Calculations on a Mn dopant on a Si site (Mn_Si) in zinc-blende SiC (total magnetic moment 4 μB for q = -1 and 5 μB for q = -2) with r²SCAN (remark: one charge would lose its carrier to a band; such values missed their lab check) yield a reorganization energy in charge state -1, from the optimized geometry of charge state -2 of 0.28 eV, a Huang–Rhys factor in charge state -1, starting from the geometry of charge state -2 of 4.2, an effective harmonic phonon energy of the q = -1 potential energy curve in the -1/-2 configuration coordinate diagram of 58 meV, a reorganization energy in charge state -2, from the optimized geometry of charge state -1 of 0.28 eV, a Huang–Rhys factor in charge state -2, starting from the geometry of charge state -1 of 4.1 and an effective harmonic phonon energy of the q = -2 potential energy curve in the -1/-2 configuration coordinate diagram of 59 meV.
Calculations on a ferroelectric Pca2_1 HfO2(001) film sandwiched between Ti-terminated TiN(111) electrodes under short-circuit conditions (8 cation planes thick, rock-salt TiN strained to fit the film, abrupt single-domain model, polarization counted from cubic fluorite, with 1/2 O removed and 1/2 N added for each outermost cation at its top interface, at the top electrode) with r2SCAN+rVV10 (remark: this method missed its lab check; a band edge is near the Fermi level in r2SCAN+rVV10, so carriers may spill into the film; electrons in the film probably pin an interface's barrier; includes any change in the interface's bonding) yield a ΔφBn on switching P from pointing toward the electrode to pointing away from it of 1.28 eV.
Calculations on the reaction P(SiH3)3(g) + Cl* → P(SiH3)2* + SiH3Cl(g) (exchange with a surface group; the two bonds swap partners) at a surface Ge atom on Ge(111)-Cl surface (1.25 nm² surface cell) with rev-vdW-DF2//r2SCAN+rVV10 (remark: not checked against measurements) yield an E_ads of the unreacted molecule (negative = bound) of -0.31 eV, a reaction energy with both reactants and products at infinite separation of -0.03 eV, an energy change from separated reactants to products still adsorbed on the surface of -0.24 eV and an energy needed to release the adsorbed product into the gas phase of 0.21 eV.
Calculations on Os migration by the vacancy mechanism in Ta2C (space group P-3m1) (on Ta's site, paired with a vacancy of Ta) with optB86b-vdW on r2SCAN geometries (remark: not checked against measurements; activation energies built on it missed their lab check) yield an activation energy for migration within the (001) plane of 3.15 eV, an upper bound on the migration barrier for three-dimensional diffusion of 3.68 eV and an energy of the highest solute–vacancy exchange transition state above the lowest-energy solute–vacancy pair of 3.02 eV.
Calculations on the ligand redistribution ScH2Cl(g) + SiH4(g) → ScH3(g) + SiH3Cl(g) with ωB97X-D3(BJ) yield a Sc–H internuclear separation for the new bond in the first-listed product of 1.82 angstrom, a Mayer's bond order for the new scandium-hydrogen bond in the first-listed product of 0.96, a Hirshfeld atomic charge of scandium in product 1 of 0.73 e, a Si-Cl distance (new bond, second product) of 2.05 angstrom, a Mayer bond index for the Si-Cl bond formed in the second product of 1.13 and a Hirshfeld charge at the Si center of the second product of 0.34 e.
Calculations on the transition state of the gas-phase ligand metathesis of MoO2I2 with Al(C2H5)3 yielding MoO2(C2H5)I and Al(C2H5)2I (reaction path with spin multiplicity 1) with ωB97X-D3(BJ) yield an imaginary frequency ν‡ (absolute value) of 94 cm-1, a bond length d_O–Al of the additional bond between the two reacting species of 1.98 angstrom, an order of the additional oxygen-aluminum bond between the two reacting species from Mayer analysis of 0.39 and a q_Hirshfeld (first reactant fragment) of 0.20 e.
With PBEsol on r2SCAN geometries, we obtain for a Zr dopant on a Ta site (Zr_Ta) in tantalum silicide TaSi2 (space group P6222, hexagonal) (rich limits from the elemental reference phases or the onset of spontaneous vacancy formation, neglecting secondary compound phases) (remark: not checked against measurements) a dissolution energy of Zr from bulk Zr (Ta-rich) of -0.20 eV and a dissolution energy of Zr from bulk Zr (Si-rich) of -1.94 eV.
Calculations on C on O's site next to Lu on Hf's site in monoclinic HfO2 (space group P21/c) (charge +2, spin 1/2, on the O site with 3 Hf at a mean 2.08 Å, about C1 symmetry, nucleus: O with 4 Hf at 2.12 to 2.28 Å, 2.56 Å from the atom with the most spin) with r2SCAN on HSE06 geometries yield a ¹⁷O CQ of -1.07 MHz and a local spin population from Voronoi analysis of 0.021 electrons.
Calculations on an O atom (bonded to 1 In, 1 Ga and 1 Zn; 2.67 Å from the defect) at interstitial H (charge -1; as a hydroxyl; nearest metals Ga at 2.4 Å, In at 2.5 Å, Ga at 2.7 Å, Zn at 2.7 Å and In at 2.7 Å) in amorphous In-Ga-Zn oxide (In:Ga:Zn = 2:1:1) with r²SCAN (remark: not checked against measurements; a learned potential made the glass; metals trap two of the electrons, and in HSE06 such forms are almost never as stable as charge +1; includes a lasting rearrangement of the glass; without the cell's charged background, about 0.2 eV higher per unit of positive charge; with the core hole its sign may differ) yield an initial-state O 1s core-level binding energy shift relative to the O average in the defect-free film of -0.11 eV and an initial-state ΔBE(O 1s) vs. the same atom without the defect of -0.03 eV.
With r2SCAN+rVV10 on rescaled r2SCAN geometries, we obtain for N trapped at a vacancy of C in W2C (space group P-31m) (the lowest of the inequivalent C sites, N next to 6 W, including the vacancy's formation, N taken from N2 gas, removed C referred to the pure element) (remark: not checked against measurements) a dissolution energy neglecting zero-point vibrations of -0.24 eV and a solution energy E_sol with r²SCAN ZPE of -0.22 eV.
With G0W0@ωB97X-D3(BJ)//ωB97X-D3(BJ), we obtain for gaseous WO2(NMe2) (name: (dimethylamido)dioxotungsten) (remark: not checked against measurements) a binding energy of occupied level 13, counted from the highest, with levels of like energy grouped of 16.7 eV, a binding energy of occupied level 14, counted from the highest, with levels of like energy grouped of 17.1 eV, a binding energy of occupied level 15, counted from the highest, with levels of like energy grouped of 21.3 eV, a binding energy of occupied level 16, counted from the highest, with levels of like energy grouped of 24.0 eV, a binding energy of occupied level 17, counted from the highest, with levels of like energy grouped of 27.2 eV and a binding energy of occupied level 18, counted from the highest, with levels of like energy grouped of 27.9 eV.
With HSE, we obtain for O interstitial adjacent to the Ga-terminated GaAs(001)/Al2O3 interface (0.5 Å into the GaAs from interface 2, the lower cation-terminated (001) face of GaAs against Al2O3, bonded to 1 As + 1 Ga at charge 0, bonded to 1 Al + 2 Ga at charge -2) (remark: one site in one model; shallow levels aren't counted; its depth differs with its charge) a lowest-energy charge state with the Fermi level at the GaAs valence band edge of 0.00 e and a favored charge state under n-type-limit conditions, EF = EC of GaAs of -2 e.
With GGA-PBEsol, we obtain for the band of the antisymmetric C-H stretch of CH2 bonded to C and O (3 modes per cell) at the reacting site after the step O-H* + Si(OEt)4 → O-Si(OEt)3* + EtOH on OH-terminated amorphous InGaZnO4 (6.9 OH nm⁻²) (cell area 1.2 nm²) (remark: not checked against measurements; one small patch, and a learned potential made the glass; the product may have lower forms) an IR intensity per cell with the field normal to the surface of 8.5 km/mol.
With DD-r2SCAN, we obtain for the nitrogen-vacancy (NV) center (N_C–V_C) in cubic diamond (C) (total magnetic moment 1 μB for q = 0 and 2 μB for q = -1) (remark: may be a broken-symmetry spin state; such values missed their lab check) a reorganization energy in charge state 0, from the optimized geometry of charge state -1 of 0.12 eV, a Huang–Rhys factor in charge state 0, starting from the geometry of charge state -1 of 1.4, an effective harmonic phonon energy of the q = 0 potential energy curve in the 0/-1 configuration coordinate diagram of 86 meV, a reorganization energy in charge state -1, from the optimized geometry of charge state 0 of 0.11 eV, a Huang–Rhys factor in charge state -1, starting from the geometry of charge state 0 of 1.3 and an effective harmonic phonon energy of the q = -1 potential energy curve in the 0/-1 configuration coordinate diagram of 83 meV.
Calculations on the etch step Cl2(g) → Cl (held as an anion, near the surface but with no covalent bond to it) + Cl (on the site's own Si and its neighbour Ge), with the surface's Si-Ge parted (the first reaction of Cl2 near the Si-Ge back bond of (*Ge)2(*GeCl)SiCl; Ge in place of three of the site's Si neighbours) on Si(100)-(2×1), with one Cl on each dimer atom (1.18 nm² cell) with transition-state theory on rev-vdW-DF2//r2SCAN+rVV10 (remark: r2SCAN+rVV10 missed its lab check on barriers; another bond may react more easily) yield a log10 of the rate of passage through the TS in s⁻¹ per free site from the gas-phase reactant at 1 Torr and 25 °C of -2.7, a log10 of the rate of passage through the TS in s⁻¹ per free site from the gas-phase reactant at 1 Torr and 250 °C of -0.5, a log10 of the rate of passage through the TS in s⁻¹ per free site from the gas-phase reactant at 1 Torr and 600 °C of 0.8, a log10 of the rate constant in s⁻¹ for passage from the adsorbed state through the TS at 25 °C of 3.8 and a log10 of the rate constant in s⁻¹ for passage from the adsorbed state through the TS at 250 °C of 7.2.
Calculations on the band of the O-H stretch of weakly hydrogen-bonded OH bonded to Si (the lower in wavenumber of 2 such; one mode per cell) at the reacting site after the step O-Hf(C5H5)(OH)2* + H2O → O-Hf(OH)3* + CpH (earlier: HfCp(NMe2)3 binds at O-H and loses NMe2 as HNMe2, then H2O replaces the grafted group's NMe2 with OH, releasing HNMe2 (twice)) on α-cristobalite SiO2(101) with a single-silanol density of 4.9 nm⁻² (cell area 1.6 nm²) with rev-vdW-DF2 (remark: not checked against measurements; the product may have lower forms) yield an IR intensity per cell with the field normal to the surface of 2.0 km/mol.